Computed values

| formula | symmetry | case | method | remark | result |
|---|---|---|---|---|---|
| beryllium palladium fluoride BePdF₆ | P2₁/c | - | DFT-r2SCAN | - | density ρ 4.04 g/cc; energy relative to the most stable decomposition products 23 meV/atom; cohesive energy of the solid 3.76 eV atom⁻¹ |
| Sb₄As₂Te₃ | P3̄m1 | scheme: MBD-FI, parts: layers | HSE06 without dispersion (on r²SCAN+D4's structures) | - | E_exf (HSE06, no dispersion) 1.2 meV/Å^2 |
| In13P11S3 | P3 | (12-30) surface | DFT-r2SCAN | may be polar | surface energy per unit area 0.64 J/m² |
| yttrium copper hafnium oxide Y₂CuHfO₆ | C2/c | - | DFT-r2SCAN | - | maximum local magnetic moment 0.51 μB; magnetization 0.00 T; energy gain of the FM state over the most stable alternative spin configuration -96.7 meV per magnetic atom |
| Mo3Co2C | P4132 | - | DFT-r2SCAN | - | density ρ 9.29 g/cc; energy relative to the most stable decomposition products 126 meV/atom; cohesive energy of the solid 5.60 eV atom⁻¹; DOS at EF 0.87 per eV per atom |
| magnesium vanadium oxide Mg₃VO₄ | R3̄m | - | r²SCAN+U | or more | largest principal effective mass of holes 50 m₀ |
| ScSbO₄ | Cmmm | (010) surface | DFT-r2SCAN | - | surface energy per unit area 0.78 J/m² |
| lanthanum copper oxide LaCu₃O₆ | I4₁/a | - | DFT-r2SCAN | - | net magnetic moment μ 0.00 Bohr magnetons per atom |
| thallium silver zinc oxide TlAgZn₂O₄ | R3̄m | - | DFT-r2SCAN | - | first-step mass loss due to Zn release 6.4 % |
| copper zirconium ruthenium oxide Cu₂ZrRuO₆ | Ibca | - | DFT-r2SCAN | - | formation energy from the elements -1.66 eV atom⁻¹ |
| NiScAlS4 | Imma | - | r²SCAN+rVV10 | - | mean atomic volume 18.6 Å3/atom |
| copper platinum chromium sulfide CuPt₃CrS₅ | Imm2 | - | r²SCAN+rVV10 | - | net magnetic moment μ 0.00 Bohr magnetons per atom |
| Ni-Cu compound Ni₃Cu₁₃ | Amm2 | - | derived from VASP (r²SCAN) and from the RPA on formation and cohesion (on r²SCAN's orbitals) | - | shift in formation energy E_f on going from DFT to RPA -0.01 eV atom⁻¹ |
| V-Ni-Cu compound V₂NiCu | P2₁/m | - | DFT-r2SCAN | - | density ρ 7.70 g/cc; energy relative to the most stable decomposition products 27 meV/atom; cohesive energy of the solid 4.58 eV atom⁻¹; DOS at EF 0.83 per eV per atom |
| Be₂AlO₂N | R3m | - | the RPA on the rivals' mixture (on r²SCAN's orbitals) | - | RPA energy with respect to decomposition products 103 meV/atom |
| Sc2MoN | P4/nmm | compare: mixture | BEEF-vdW | - | energy of formation ΔEf at the BEEF-vdW level -0.941 eV atom⁻¹; BEEF-vdW ensemble standard deviation of the formation energy 0.160 eV atom⁻¹; spread of ΔE = E − E(competing-phase mixture) 35 meV/atom; fraction of the ensemble in which it is lower in energy than the mixture of competing phases 33 % |